DFT results

crystal & space group & method & remark & magnetic moment [μB/atom] \\
\hline
orthorhombic VNiB$_{3}$ & No. 63 & DFT (r2SCAN) & the magnetic order is undecided & 0.0 \\
Bi2Sb2Te2S & R-3m & r2SCAN+D4 & - & 0.0 \\